formula  space group  theory  Hill shear modulus [GPa]  polycrystalline Young's modulus (Hill) [GPa]  C11 [GPa]  C12 [GPa]  C13 [GPa]  C33 [GPa]
ordered Sn₀.₂₅Si₀.₂₅Ge₀.₅  P4̄m2, No. 115  SevenNet-l3i5 (machine-learned potential)  24.59  65.60  105.5  46.96  50.79  85.49